Computed values

At the r2SCAN level, Ba2Fe2OSe2H2 (space group I4/mmm) shows a vt (polycrystal) of 2.474 km/s and a θD from elastic constants of 307.1 K. At the PBEsol level, Mn2FePt2CoAl2 (space group P-4m2) shows a vt (polycrystal) of 2.655 km/s and a θD from elastic constants of 379.3 K. At the PBEsol level, Cr3Cu (space group Cmmm) shows a vt (polycrystal) of 3.262 km/s and a θD from elastic constants of 487.1 K. At the MACE-MPA-0 (machine-learned potential) level, BaSr2O3 (space group C2/c) shows a vt (polycrystal) of 2.998 km/s and a θD from elastic constants of 371.5 K. According to PBEsol, Hf2TiN (space group Cmmm) (on the lattice of Hf2ZrN) has a vt (polycrystal) of 1.769 km/s and a θD from elastic constants of 229.9 K. At the MACE-MPA-0 (machine-learned potential) level, Cu2PtNiAl4 (space group Imma) shows a vt (polycrystal) of 2.110 km/s and a θD from elastic constants of 300.5 K. At the r2SCAN level, TiCoNi2Ge2 (space group P4mm) (on the lattice of TiPdNi2Ge2) shows a vt (polycrystal) of 2.685 km/s and a θD from elastic constants of 372.5 K. According to r2SCAN, Cr3GaC2 (space group P63/mmc) has a vt (polycrystal) of 4.183 km/s and a θD from elastic constants of 625.5 K. At the MACE-MPA-0 (machine-learned potential) level, Sr4As2ClBr (space group P1) shows a vt (polycrystal) of 2.033 km/s and a θD from elastic constants of 209.7 K. At the PET-MAD-S 1.6 (machine-learned potential) level, Pd4Cu3Ga (space group Cmmm) (Cmmm order with 42% unlike pairs) shows a vt (polycrystal) of 1.881 km/s and a θD from elastic constants of 265.6 K. At the HSE06 level, MgCd2SSe2 (space group Cm) shows a vt (polycrystal) of 1.972 km/s and a θD from elastic constants of 220.4 K. According to SevenNet-0 (machine-learned potential), K2HgSiTe4 (space group P4/nbm) (P-42m order with 100% unlike pairs) has a vt (polycrystal) of 0.970 km/s and a θD from elastic constants of 99.26 K. According to PBEsol, BaCdBiH (space group P4/nmm) has a vt (polycrystal) of 1.538 km/s and a θD from elastic constants of 174.5 K. At the MACE-MPA-0 (machine-learned potential) level, CaIn2GeO6 (space group R3) (R3 order with 60% unlike pairs) shows a vt (polycrystal) of 3.169 km/s and a θD from elastic constants of 442.8 K. According to PBEsol, Cu2MnGeSe4 (space group I-42m) has a vt (polycrystal) of 2.008 km/s and a θD from elastic constants of 241.4 K. At the r2SCAN level, TiWCo9Cu (space group R3m) (remark: doubtful) shows a vt (polycrystal) of 2.827 km/s and a θD from elastic constants of 420.4 K.